ZrTiW2C3 [Cm] was studied in PET-OMat-S (machine-learned potential), where its shear modulus (Hill average) equals 146.4 GPa, its Young's modulus (Hill average) equals 363.0 GPa, its Poisson's ratio (Hill average) equals 0.240, its longitudinal speed of sound in a polycrystal equals 6.376 km/s, its transverse speed of sound in a polycrystal equals 3.731 km/s and its elastic Debye temperature equals 534.5 K.

Within DFT (r2SCAN), tetragonal KCu2PO4 [No. 121] is found to have a volume of 12.1 Å³ per atom.

trigonal V2Sn2S3Se5 [No. 156] (spins alternating (10-10) planes) was studied in rev-vdW-DF2, where its volume equals 21.9 Å³ per atom.

Co2Al3 [P-3m1] was studied in DFT (PBEsol), where its density of states within about 0.2 eV of the Fermi level equals 0.782 states/eV per atom, its shear modulus (Hill average) equals 84.37 GPa, its Young's modulus (Hill average) equals 213.2 GPa, its elastic constant C11 equals 258.9 GPa, its elastic constant C12 equals 107.3 GPa and its elastic constant C13 equals 76.87 GPa.